Simulation summary

At the r2SCAN+rVV10 level, the reaction O-Si(SiCl3)Cl2* + glycol → O-Si(SiCl3)Cl(OCH2CH2OH)* + HCl (co-reactant's ligand exchange; following O-H* + Si2Cl6 → O-Si(SiCl3)Cl2* + HCl; the grafted Si is bonded to one O of the surface; SiCl3 = trichlorosilyl) on α-cristobalite SiO2(101) surface with 4.9 single silanol groups/nm² (1.63 nm² supercell) (remark: this method missed its lab check on barriers; a higher saddle may lie on the way) shows an Ea (from the adsorbed state) of 0.61 eV, a relative energy of the TS (separated reactants = 0) of -0.49 eV, a back-reaction barrier from the surface-bound products of 0.44 eV and an overall barrier Eb (biggest climb from any state to a downstream state, up to and including desorption) of 0.68 eV.
At the r2SCAN+rVV10 level, the etch step (*Ge)(*Si)(*SiF)GeF + H(g) → (*Si)(*SiF)GeHF + *Ge• (H• breaking the Ge-Ge back bond) on (2×1)-reconstructed Si0.5Ge0.5(100) surface with each dimer atom terminated by one fluorine atom (at a site with one Ge that starts bonded to F at 1.75, Si at 2.40, Si at 2.47 and Ge at 2.43 Å, whose 2.43 Å bond breaks, 1.22 nm² cell) (remark: this method missed its lab check on barriers; for an etchant aimed at that atom, though a free one may go elsewhere; no saddle was found; one random arrangement of the alloy; semilocal DFT tends to lower or remove radicals' barriers) shows a reaction barrier relative to the initial structure of the pathway of 0.00 eV.
According to r2SCAN+rVV10, the reaction Ti(NMe2)4 → Ti(NMe2)3* + NMe2* (dissociative adsorption) on bare Ge(100), with buckled dimers (p(2×2)) (1.28 nm² surface cell) (remark: this method missed its lab check on barriers; a higher saddle may lie on the way; a more strongly bound state lies off this path; the saddle covers only a later part of the step) has an activation barrier from the adsorbed state of 0.33 eV and a max(Ej − Ei) over all states i and later states j of the reaction path of 0.33 eV.
According to rev-vdW-DF2//r2SCAN+rVV10, the etch step *TiCl2 + *O + HF(g) + HF(g) → *TiCl2-F + *O-H + HF(g), where F is shared with Ti (HF splitting its H-F bond over TiCl2 and O, with a second HF as the proton's relay) on chlorine-covered rutile TiO2(110) with 2.6 on-top and 2.6 bridge-site Cl atoms per nm² (Ti–O = 1.83/1.84/1.96/2.01 Å and Ti–Cl = 2.47/2.50 Å for one Ti of the site before the step, 1.15 nm² supercell) (remark: not checked against measurements; a barrierless path may exist; a higher saddle may lie on the way; includes the strain of a crowded layer; sensitive to the slab's thickness; the barrier may be largely the molecule's release from another site; the saddle covers only a later part of the step) has an intrinsic activation energy (relative to the adsorbed reactant) of 1.48 eV and a transition-state energy vs. reactants at infinite separation of -0.11 eV.
According to RPBE//r2SCAN+rVV10, the etch step (*N)2(*NH)Si(NH2) + H2O(g) → (*N)2(*NH)Si(OH) + NH3(g) (H2O replacing NH2) on a-Si3N4 (NH2 areal density = 4.3 nm⁻², NH areal density = 4.3 nm⁻²) (Si site, reactant r(Si-N) = 1.71, 1.71, 1.81, 1.85 Å, rupture of the 1.71 Å bond, A_cell = 1.16 nm²) (remark: r2SCAN+rVV10 missed its lab check on barriers; its edge-sharing tetrahedra may be unusually reactive; one patch of a glass that a learned potential made; one site of one small amorphous model; other bonds change too; the surface is metastable, as it has a lower form) has an energy barrier from the adsorbed reactants to the transition state of 1.58 eV.
According to rev-vdW-DF2//r2SCAN+rVV10, the etch step (*Si)2(*SiH)Si• + HBr(g) → (*Si)2(*SiH)SiBr + H(g) (the dangling bond taking Br from HBr) on H-terminated Si(100)-(2×1) (one H per dimer atom) (1.18 nm² surface cell) (remark: r2SCAN+rVV10 missed its lab check on barriers; semilocal DFT tends to lower or remove radicals' barriers) has an energy barrier from the adsorbed reactants to the transition state of 0.60 eV, a relative TS energy (separated reactants = 0) of 0.24 eV, an energy barrier for the back reaction from the adsorbed product complex of -0.03 eV and a max(E_later − E_earlier) over all pairs of states on the reaction pathway, desorption included of 0.67 eV.
According to r2SCAN+rVV10, the etch step (*AsH)(*F)GaF2 → the surface without it + GaF3(g) (GaF3 leaving; once the site has reacted with 3 HF) on clean GaAs(110) (1.35 nm² surface cell) (remark: not checked against measurements; it's only for a move to another site; the saddle may be that of another motion) has an Ea of 0.59 eV, an energy barrier for the back reaction from the adsorbed product complex of 0.54 eV and a max(E_later − E_earlier) over all pairs of states on the reaction pathway, desorption included of 2.01 eV.
At the RPBE//r2SCAN+rVV10 level, the reaction In(CH3)2* + H* → InCH3* + CH4(g) (elimination from an adsorbed fragment; the group's CH3 leaves with the other site's H) at two bonded surface atoms (Al-H and N-In(CH3)2) on (10-10)-oriented AlN surface, otherwise free of adsorbates (1.23 nm² supercell) (remark: not checked against measurements; a higher saddle may lie on the way; the forward barrier counts from a state in which a bond has already changed; the saddle covers only a later part of the step; the surface rearranged as it relaxed) shows an activation energy measured from the first image of the path of 1.50 eV.
At the r2SCAN+rVV10 level, the etch step *OH + *OH → *O + H2O(g) (H2O forming from OH and a neighbouring OH; once the site has reacted with 2 HBr) on bare bixbyite In2O3(111) (1.78 nm² cell) (remark: not checked against measurements; the initial surface may have a lower form) shows an Ea of 1.51 eV.